Calculated properties

ωB97M-V//ωB97X-D3(BJ) predicts that gaseous La(NH2)(OiPr)2 (name: amidodiisopropoxolanthanum) (remark: not checked against measurements) has a first vertical ionization energy of 8.36 eV, an adiabatic ionization energy (AIE) of 7.43 eV, an electron affinity at the fixed neutral geometry of 0.20 eV, an electron affinity E(optimized neutral) − E(optimized anion) of 0.31 eV and a vertical detachment energy of the anion of 0.43 eV.
CCSD(T)//ωB97X-D3(BJ) gives gaseous ScCl2(NEtMe) (name: dichloro(ethylmethylamido)scandium) (remark: not checked against measurements) a first vertical ionization energy of 8.89 eV, an adiabatic IP (cation undergoes rearrangement) of 8.00 eV, an electron affinity at the fixed neutral geometry of 0.81 eV, an electron affinity E(optimized neutral) − E(optimized anion) of 1.03 eV and a vertical detachment energy of the anion of 1.24 eV.
CCSD(T)//ωB97X-D3(BJ) gives gaseous SiCl3(NHtBu) (name: (tert-butylamino)trichlorosilane) (remark: not checked against measurements) a first vertical ionization energy of 9.55 eV, an adiabatic ionization energy (AIE) of 8.96 eV, an electron affinity E(optimized neutral) − E(optimized anion) of 0.16 eV and a vertical detachment energy of the anion of 2.36 eV.
r²SCAN-D4//ωB97X-D3(BJ) predicts that gaseous Mn(NH2)(CO)3 (name: amidotricarbonylmanganese) (remark: not checked against measurements) has a first vertical ionization energy of 8.47 eV and an electron affinity at the fixed neutral geometry of 1.40 eV.
PBE0-D3(BJ)//ωB97X-D3(BJ) gives gaseous Sc(tBu)Cl2 (name: (tert-butyl)dichloroscandium) (remark: not checked against measurements) a first vertical ionization energy of 8.25 eV, an adiabatic IP (cation undergoes rearrangement) of 7.47 eV, an electron affinity at the fixed neutral geometry of 0.74 eV, an electron affinity E(optimized neutral) − E(optimized anion) of 1.19 eV and a vertical detachment energy of the anion of 1.58 eV.
PBE0-D3(BJ)//ωB97X-D3(BJ) predicts that gaseous ScH(iPr)2 (name: hydridodiisopropylscandium) (remark: not checked against measurements) has a first vertical ionization energy of 7.37 eV, an adiabatic ionization energy (AIE) of 6.87 eV, an AEA (anion rearranges) of 0.46 eV and a vertical detachment energy of the isomerized anion of 0.84 eV.
CCSD(T)//ωB97X-D3(BJ) predicts that gaseous Zr(allyl)Cl3 (name: (allyl)trichlorozirconium) (remark: not checked against measurements) has a first vertical ionization energy of 9.14 eV, an adiabatic ionization energy (AIE) of 8.51 eV, an electron affinity at the fixed neutral geometry of 0.99 eV, an electron affinity E(optimized neutral) − E(optimized anion) of 1.61 eV and a vertical detachment energy of the anion of 2.05 eV.
PBE0-D3(BJ)//ωB97X-D3(BJ) predicts that gaseous MnEt(CO)5 (name: pentacarbonyl(ethyl)manganese) (remark: not checked against measurements; the double hybrid and the other functionals disagree) has a first vertical ionization energy of 8.53 eV and an adiabatic ionization energy (AIE) of 8.00 eV.